1. antimony tritelluride, 2D sheet, -3% equibiaxial in-plane strain: DFT (PBE) calculated min. direct gap 0.900 eV
2. orthorhombic Hg3Mg2O5 [Imm2]: SevenNet-l3i5 (machine-learned potential) G_Hill 19.91 GPa, Hill Young's modulus E_H 55.67 GPa, polycrystalline Poisson's ratio ν (Hill average) 0.398, longitudinal wave speed c_L in a polycrystal 3.927 km s⁻¹, v_t (polycrystal) 1.615 km s⁻¹, Debye temperature from elastic constants 216.4 K